DFT results

## Ba2O2RuSe2 (space group C2/m), (010)-oriented surface, 6.0 Å film
DFT-PBEsol results
surface formation energy: 0.6 J m-2

## BaH6IrNa (space group F-43m), point defect Ru_Ir, 1 in 4
SCAN0 results
remark: doubtful: the run may have ended in a false, metastable or unconverged electronic or spin state
calculated largest E_g near the Fermi energy: 3.725 eV
calculated E_LUMO − E_HOMO: 3.725 eV